Simulation summary

r²SCAN gives Co₂Fe₃Mn₂ [Cm, #8] (applied [010]–[001] shear of +1.8%) a density of states within about 0.2 eV of the Fermi level of 0.547 states/eV per atom, a spin polarisation near the Fermi level of -48.25 % and a largest spin moment on one atom of 3.516 μB.
SevenNet-0+D3(BJ) (machine-learned potential) gives NaO₅PTi [C2/c, #15] a bulk modulus of 94 GPa.
HSE predicts that LuSe₄Ta [P2/c, #13] (P = 1 GPa) has a lattice constant a of 6.441 Å, a lattice constant b of 6.896 Å, a lattice constant c of 6.697 Å, a density of 7.713 g/cm³, a mean distance to the nearest neighbour of 2.551 Å and a shortest distance from Ta to its first shell of neighbours of 2.423 Å.
GGA-PBEsol gives Ag₂GeMgTe₄ [C2, #5] an energy relative to the I-42m order of -5.765 meV/atom.